compound & symmetry & case & expt. & theory & remark & result \\
\hline
β-Si3N4 & P63/m & (0001) surface, 5.9 Å film & Si3N4 (phase not stated): mean surface energy = 1.8 J/m² (powder, clean, not oxidised) & PET-OMat-S (machine-learned potential) & - & surface formation energy 2.61 J/m2 \\
Cu2AsBr & P3m1, #156 & (11-20) slab, d_slab = 7.1 Å & - & DFT (PBEsol) & - & calculated band gap 0.26 eV \\
NaLiNb2O6 & R3 & neutral Nb vacancy (3-fold site), 40-atom cell & - & DFT (PBE) & - & average outward breathing displacement of the defect's nearest neighbours 0.765 angstrom; max. displacement of host atoms 1.388 angstrom \\
Bi$_{2}$ZnS$_{4}$ & I$\bar{4}$2d, tetragonal & - & - & PBE+D3 & - & directionally averaged hole effective mass (harmonic mean) 1.905 m₀ \\
SrRuO3 & Cmcm & neutral Ru vacancy, 30-atom cell & - & DFT (PBEsol) & - & average DOS within approximately ±0.4 eV of the Fermi level 0.696 states/eV per atom \\
alpha-cristobalite SiO2 & P41212 & (001) surface, 7.0 Å film & SiO2 (amorphous): ionisation energy = 9.4 eV & HSE06@PBE & - & E$_{vac}$ − E$_{VBM}$ 9.47 eV \\
ordered Sn$_{0.5}$Si$_{0.25}$Ge$_{0.25}$O$_{2}$ & Pm, monoclinic & - & - & DFT (PBE) & - & directionally averaged hole effective mass (harmonic mean) 1.896 m₀; energy of mixing ΔE$_{mix}$ (reference states: SnSiO$_{4}$ and SnGeO$_{4}$, both in space group Pmn21) 3.805 meV atom⁻¹ \\
CoSi & Pnma, orthorhombic & - & - & MACE-MPA-0 (machine-learned potential) & - & cell volume per atom 11.6 Å³/atom \\
NiGe & - & thin (001)-oriented layer, t ≈ 12 Å, outermost Ge atoms replaced with Al & - & DFT (PBEsol) & - & average DOS within approximately ±0.2 eV of the Fermi level 0.326 states/eV per atom \\
HfTa$_{2}$Mo$_{2}$C$_{5}$ & C2/m, monoclinic & neutral vacancy on the Ta sublattice, 30-atom supercell, elemental reference states & - & PET-MAD-S 1.6 (machine-learned potential) & - & E$_{f}$ 3.88 eV \\
ordered Sc$_{0.5}$Ga$_{0.5}$N & R$\bar{3}$m, rhombohedral & - & - & DFT (PBE) & - & cell volume per atom 10.6 Å³/atom \\
L11 PtAg & R-3m & - & - & DFT (PBE) & - & cell volume per atom 16.4 Å³/atom \\
L10 NiPt & P4/mmm & (101) surface, 8.7 Å film & - & DFT (PBE) & - & workfunction 5.30 eV \\
ordered In$_{0.5}$Ga$_{0.5}$Se & P$\bar{6}$m2, hexagonal & Zn on the In site, sublattice concentration 1/8 & - & PBE+D3(BJ) & doubtful: the moment doesn't fit the electron count, so bands are partly filled on this k-mesh & net spin magnetic moment per cell 0.548 μ_B; maximum local spin moment 0.018 μ_B \\
(001)-oriented rock-salt MgS surface & - & 7.8 Å thick & - & DFT (PBEsol) & - & E$_{vac}$ − E$_{VBM}$ 5.58 eV \\
Li$_{8}$Ag$_{4}$Bi$_{3}$Sb & P$\bar{4}$3m, cubic & - & - & DFT (PBEsol) & doubtful: the cell and its end members may not have kept one structure & energy of mixing ΔE$_{mix}$ (reference states: Li$_{2}$AgBi and Li$_{2}$AgSb, both in space group F$\bar{4}$3m) 1.605 meV atom⁻¹ \\